Simulation summary

Al(iPr-amd)(C2H5)2 adsorbed on Al-terminated θ-CuAl2(001) (iPr-amd: N,N'-diisopropylacetamidinate) was studied in rev-vdW-DF2 (remark: this method missed its lab check), where its energy of adsorption (negative = exothermic) equals -1.01 eV and its formation energy ΔE_f with respect to solid aluminum and gaseous CH4, NH3 and H2 equals 7.21 eV.